LAK on r2SCAN geometries run on a-InGaZnO (In:Ga:Zn = 2:1:2), Zn atom (neighbours O at 1.97, 1.98, 1.99 and 2.09 Å; nearest metal Zn at 2.89 Å; 4.09 Å from the defect) at interstitial H (charge 0; as H on metal; nearest metals Zn at 1.7 Å, Ga at 3.0 Å, Zn at 3.4 Å, In at 3.4 Å and In at 3.5 Å) (remark: a learned potential made the glass; the structure isn't a minimum in HSE06; this form is never the stable one in HSE06) finished: N_s↑ − N_s↓ in the atom's PAW sphere = -0.001 electrons, l = 1 projected spin population in the atom's PAW augmentation sphere = 0.000 electrons, d contribution to the atomic spin moment inside the PAW sphere = 0.004 electrons
r2SCAN meta-GGA run on interstitial Mo in a-C:H (36 at.% H), charge +2 e, most stable site in each amorphous cell, cell-averaged (remark: this method missed its lab check; the glass is a bond-switching model; charge or spin leaves the guest in some cells) finished: shortest Mo–X distance (X = any atom) = 2.01 Å
scalar-relativistic r2SCAN run on an isolated pair of neutral Ca and Ta atoms, lowest electronic state found, spin-unrestricted finished: ⟨S²⟩ at 2.2 Å = 9.02, ⟨S²⟩ at 2.4 Å = 9.13
ωB97M-V//PBE0-D3(BJ) run on gas-phase reaction Al(Me-amd)I2 → Al(CH3NC(CH3)NCH2)I2 + H, Me-amd: N,N'-dimethylacetamidinate (remark: not checked against measurements) finished: enthalpy of reaction at 298 K = 372.5 kJ/mol
HSE06 hybrid DFT run on monoclinic ZrO2 (P21/c), Si on Zr's site, charge -1, spin 1/2, about C1 symmetry, nucleus: Si with 3 O at 1.66 to 1.69 Å, part of the defect and with the most spin (remark: the isotropic part lacks core polarization) finished: isotropic ²⁹Si hyperfine parameter A_iso = -1640 MHz, ²⁹Si anisotropic hyperfine parameter b (with A∥ = a + 2b) = -60.3 MHz
LAK on r2SCAN geometries run on low-density a-InGaZnO4 model with ρ = 5.24 g·cm⁻³, O atom (bonded to 3 In and 1 Zn at 1.96 to 2.35 Å), defect-free, melt-quenched sample 3 (remark: such values missed their lab check; a learned potential made the glass) finished: ¹⁷O quadrupole coupling constant (C_Q) = 2.62 MHz
HSE06 hybrid DFT run on H interstitial in 2:1:1 (In:Ga:Zn) amorphous In-Ga-Zn oxide, independent structural model 7 with 171 atoms (remark: a learned potential made the glass; the activation energy is too high, to judge by measurements) finished: long-range migration barrier from the lowest-energy site, charge state +1 = 1.25 eV
r2SCAN meta-GGA run on S substituting for Al at the coincidence interface of Al3Sc(111) with O-terminated α-quartz SiO2(0001), one solute atom per 0.87 nm², matched at 3:4 surface cells, rotated by 30°, SiO2 strained by 1.7% and 1.7% (remark: not checked against measurements; an idealized interface, with no sites tried inside the SiO2; the partner has distorted; a lower structure may exist; the conductor would break within itself first; the fracture surfaces are metastable; the bare oxygen-rich face may have a lower form) finished: free-surface segregation energy (substitutional, bulk Al3Sc reference, solute on the Al3Sc fracture face, negative = binding) = -3.23 eV
r2SCAN+rVV10 run on XeF2 adsorbed on fluorinated monoclinic HfO2(-111), with 18.3 F per nm², coverage 0.76 per nm², intact (remark: the surface is metastable, as it has a lower form; a bond of the surface opens) finished: shortest bond from adsorbate F to surface Hf = 2.19 Å, largest Xe-F bond length change upon adsorption = 0.138 Å
rev-vdW-DF2 run on reaction CF3C(O)2CHC(CF3)O* → hfac* + O* on Ru(0001), hfac: hexafluoroacetylacetonate (remark: this method missed its lab check) finished: reaction barrier measured from the adsorbed reactant = 0.25 eV
r2SCAN+rVV10 run on clean TiN(100) surface, reaction HBpin → C6H12BO2* + H* (by C-H scission, on the surface's metal atoms; HBpin = pinacolborane), 1.16 nm² supercell (remark: this method missed its lab check on barriers) finished: ΔE‡ (from the adsorbed state) = 2.11 eV, E_TS relative to the separated reactants = 0.33 eV
r2SCAN meta-GGA run on wurtzite Al0.75Sc0.25N alloyed with Ga at 8.33% of the cation sites, (0001) film, ε_xx = ε_yy = -3%, single SQS cell (Al32Sc12Ga4N48) (remark: the same calculation in r2SCAN+rVV10 missed its lab check) finished: piezoelectric coupling coefficient k_t^2 = 4.5 %
r2SCAN+rVV10 run on XeF2 on fluorinated α-Al2O3(0001) with 15.3 bridging F/nm², non-dissociative adsorption, θ = 0.73 nm⁻² finished: adsorbate net charge from Bader analysis = 0.01 e, vacuum level shift upon adsorption = 0.01 eV
CCSD(T)//ωB97X-D3(BJ) run on the gas-phase dissociative ionization e⁻ + InHMe2 → InHMe⁺ + CH3 + 2 e⁻ (remark: not checked against measurements) finished: thermodynamic energy threshold E_thr at 0 K = 8.97 eV
r2SCAN+rVV10//rev-vdW-DF2 run on AlH(Me-amd)* → AlH* + Me-amd* over Ni(111), Me-amd: N,N'-dimethylacetamidinate (remark: the same calculation in rev-vdW-DF2 missed its lab check) finished: reaction barrier measured from the adsorbed reactant = 0.33 eV
DFT (PBEsol) run on amorphous solid HfAl, generated by melt quenching (remark: a learned potential made the glass) finished: characteristic distance from Al to its nearest Al neighbour = 2.61 Å, characteristic distance from Al to its nearest Hf neighbour = 2.79 Å, characteristic distance from Hf to its nearest Hf neighbour = 2.98 Å
HSE06 on r2SCAN geometries run on a-InGaZnO (In:Ga:Zn = 4:2:3), O atom (bonded to 3 In and 1 Zn at 1.87 to 2.27 Å), defect-free, melt-quenched sample 1 (remark: such values missed their lab check; a learned potential made the glass) finished: ¹⁷O quadrupole coupling constant (C_Q) = 1.44 MHz
PBE0-D3(BJ)//ωB97X-D3(BJ) run on intermediate of the gas-phase ligand exchange Ir(acac)(CO)2 + BCl3 → IrCl(CO)2 + BCl2OC(CH3)(CHC(CH3)(O)), singlet, with both the old and the new bonds; acac: acetylacetonate (remark: not checked against measurements) finished: ΔH_298 with respect to the isolated reactants = -16.0 kJ/mol
HSE06 on r2SCAN geometries run on amorphous In-Zn-O with In:Zn = 2:1, H atom (neighbours In at 1.91 Å (which has 5 O), In at 2.09 Å (5 O); nearest O at 2.55 and 2.90 Å) at interstitial H (charge -1; as H on metal; nearest metals In at 1.9 Å, In at 2.1 Å, In at 3.6 Å, In at 3.7 Å and In at 3.8 Å) (remark: such values missed their lab check, which had only other elements; a learned potential made the glass; usually not the lowest form at this charge) finished: ²H quadrupolar coupling constant (C_Q) = 0.035 MHz, EFG asymmetry parameter η = 0.60
PBEsol on r2SCAN geometries run on Ir (Fm-3m), Be on Ir's site at the coherent twin boundary on (111) (remark: not checked against measurements) finished: segregation energy at the site closest to the fault plane (negative = bound) = -0.183 eV
HSE06 hybrid DFT run on scandium osmium carbide (Sc3OsC4) (C2/m, #12), r2SCAN-relaxed structure, b < c < a finished: average Fermi velocity = 5.50 ×10⁵ m/s
rev-vdW-DF2 run on an antiparallel bilayer of PtSe2 on ZrS2 in AbC AcB stacking, sites lettered from the bottom, anions in capitals, strained to a common lattice (remark: not checked against measurements; sensitive to the choice of valence shells) finished: interlayer distance between facing atomic planes = 2.986 Å
ωB97X-D3(BJ) run on gas-phase formation of Rh(CH3)Cl2 and Al(CH3)2Cl from RhCl3 and Al(CH3)3 via ligand exchange finished: length of the new rhodium–carbon bond in the first reaction product = 2.01 Å, Mayer bond order of the new Rh-C bond in the first product = 1.04, Hirshfeld partial charge on the Rh atom of the first product = 0.47 e, length of the newly formed Al–Cl bond in the second product = 2.11 Å, Al-Cl Mayer BO (bond formed, product 2) = 1.14, Hirshfeld charge of the aluminum atom in the second product = 0.58 e
r2SCAN+rVV10 run on AlCl3/RuAl(110) adsorption system with a bare substrate, non-dissociative adsorption, θ = 1.00 nm⁻² (remark: at best metastable, as a reacted form is lower in r2SCAN+rVV10) finished: substrate deformation energy E_def,sub = 0.23 eV, deformation energy of the adsorbate = 0.90 eV, interaction energy of the deformed adsorbate and surface = -3.71 eV, non-local dispersion part of the adsorption energy = -0.47 eV, zero-point energy change upon adsorption (ΔZPE) = 0.01 eV, highest harmonic vibrational frequency of the adsorbate = 471 cm^-1